Simulation summary

[r2SCAN] Zn2SnO4 (P4122) with W on 25% of the Sn sites (3.1×10²¹ cm⁻³), periodic array of neutral dopants, at the undoped r2SCAN lattice, no spin-orbit coupling (remark: not checked against measurements; dopant states pin the Fermi level, so the carrier count is an estimate): average position of the lowest majority-spin W d state in the conduction band above E_VBM = 2.54 eV, lowest majority-spin conduction-band W d level, bottom relative to E_VBM = 2.33 eV, majority-spin lowest W d band top in the conduction band, referenced to the valence band maximum = 2.70 eV, occupancy of the lowest majority-spin W d level in the conduction band = 97 %, share on W of the lowest majority-spin W d level in the conduction band = 73 %